Calculated properties

At the r2SCAN+rVV10 level, the reaction SiH3(NiPr2) → SiH3* + NiPr2* (dissociative adsorption) on clean (-111) face of m-ZrO$_2$ (in-plane supercell area of 1.33 nm²) (remark: charges from the smooth valence density) shows a Bader atomic charge on the reacting Zr centre at the saddle point of 2.65 e, a Bader atomic charge on the reacting O centre at the saddle point of -1.51 e, a Bader atomic charge on the reacting Si centre at the saddle point of 2.78 e and a Bader atomic charge on the reacting N centre at the saddle point of -1.22 e. At the PBEsol level, Ag self-diffusion in bulk fcc Ag (remark: the same calculation in r2SCAN missed its lab check) shows a VFE of Ag of 0.99 eV and a formation energy E$_f$ of the Ag self-interstitial defect of 3.49 eV. At the CCSD(T)//ωB97X-D3(BJ) level, the gas-phase dissociative electron attachment e⁻ + InCpMe2 → InCpMe⁻ (rearranged) + CH3 (remark: not checked against measurements) shows a thermochemical threshold at 0 K of 0.65 eV. According to ωB97M-V/SMD//B3LYP-D4, the reaction in which H$_3$PO$_4$ cleaves the Sn–N bond of SnF$_3$-NHSn(OH)$_3$, a model fragment of an oxidised tin nitride surface, in an aqueous medium (plus 3 explicit H2O, etchant conc. 1 M, route beginning with attachment of the incoming group to the metal) (remark: this method missed its lab check; the metal has fewer neighbors than in many solids, so may react far more easily than its film; the metal may hold too few waters; ωB97M-V's barriers on metals are below measured ones; forms with a further bridge, which can be much lower, were left out) has a gas-phase electronic term ΔE‡_gas of the Gibbs energy of activation at 25 °C of 67.3 kJ mol⁻¹, an implicit solvation term in ΔG‡ (25 °C) of 12.8 kJ mol⁻¹, a ZPE part of the Gibbs barrier (25 °C) of 2.9 kJ mol⁻¹, a ΔH‡_thermal (25 °C, excl. ZPE) of -2.8 kJ mol⁻¹ and an entropic component of the activation free energy (−TΔS, 25 °C) of 7.2 kJ mol⁻¹.